compound & symmetry & case & functional & remark & specific surface energy [J/m2] \\
\hline
SnInAu₂ & Pmn2₁, #31 & (1 0 0) slab, slab thickness = 4.0 Å & DFT-PBE & doubtful: it includes the strain energy of another functional's geometry & 0.60 \\
delta′-NbN & - & (101̄0) slab, slab thickness = 5.1 Å & DFT-PBE & doubtful: it includes the strain energy of another functional's geometry & 2.06 \\
InAl2P3 & P3m1 & (11-20) surface, 8.0 Å film & MACE-MPA-0 (machine-learned potential) & - & 0.67 \\
Si₃C & R3m, #160 & (112̄0) slab, slab thickness = 9.9 Å & DFT-PBEsol & - & 0.97 \\